compound & symmetry & theory & 400–700 nm absorption cross section per volume of a sphere in water in the small-particle limit [μm²/μm³] & 700–1350 nm absorption cross section per volume of a sphere in water in the small-particle limit [μm²/μm³] \\
\hline
Y$_5$Ge$_4$ & Cmce, no. 64 & r2SCAN & 16 & 5.9 \\
TaFeIrPt & Pmmm & r2SCAN & 7.2 & 2.9 \\
Mg$_3$TiTa$_3$N$_8$ & R-3m, no. 166 & r2SCAN & 4.7 & 9.6 \\
Y$_3$Mg$_3$PtAu$_2$ & P-62m, no. 189 & r2SCAN & 27 & 6.3 \\
Pd$_2$SnSb & P-6m2, no. 187 & r2SCAN & 20 & 5.1 \\
Zr$_2$S$_3$ & R-3, no. 148 & r2SCAN & 18 & 11 \\
SrRh$_6$Ge$_4$ & P-6m2, no. 187 & r2SCAN & 15 & 4.6 \\
BaMgGa$_2$Sn$_2$ & P-3m1, no. 164 & r2SCAN & 11 & 3.3 \\
La3Sn & I4/mmm & r2SCAN & 16 & 4.6 \\
Rh$_2$AuAl$_8$ & C2/m, no. 12 & r2SCAN & 11 & 5.1 \\
LaRuZn & P21/c & r2SCAN & 13 & 3.8 \\
Y$_2$PtZn & Amm2, no. 38 & r2SCAN & 28 & 5.0 \\
Rh$_5$Ir$_2$Zn & I4/mmm, no. 139 & r2SCAN & 8.0 & 1.7 \\
Zr2TiRh2In3 & Amm2 & r2SCAN & 14 & 4.0 \\
Sc$_2$PTe$_2$ & R-3m, no. 166 & r²SCAN+rVV10 & 16 & 10 \\
Nb$_2$NiSe$_2$S$_4$ & C2/m, no. 12 & r²SCAN+rVV10 & 10 & 5.2 \\
Nb$_4$Rh & Fmmm, no. 69 & r2SCAN & 13 & 2.8 \\
Rh5Zn4Ga & P4/mmm & r2SCAN & 19 & 7.9 \\
Pd$_4$Cu$_5$ & I4/mmm, no. 139 & r2SCAN & 20 & 4.7 \\
YAu$_2$Ga & P6$_3$/mmc, no. 194 & r2SCAN & 21 & 6.2 \\
LaNi$_3$Ge$_2$ & P6$_3$/mmc, no. 194 & r2SCAN & 21 & 7.3 \\
La$_2$AgSn$_2$ & P4/mbm, no. 127 & r2SCAN & 15 & 5.9 \\
Ca$_2$Pt$_2$Zn$_3$ & C2/m, no. 12 & r2SCAN & 28 & 5.2 \\
Nb$_2$CuZn & P4/mmm, no. 123 & r2SCAN & 12 & 5.8 \\